Task: estimate the rev-vdW-DF2//r²SCAN+rVV10 result for the ligand transfer O* + NbF5 → O-NbF4* + F*, which hands F to a top Ga atom (originally bonded to 3 O) on bare beta-Ga2O3(010) (in-plane supercell area: 1.37 nm2) (remark: not checked against measurements; other bonds change too; the surface is metastable, as it has a lower form).
Answer: product energy relative to the isolated reactants, at the most favourable site found -4.01 eV